Computed values

We ran r2SCAN+rVV10 on NiPt2Se6 (C2/m, No. 12) and found that its interband ε2 (3 eV) is 14 and its interband ε2 (5 eV) is 4.1.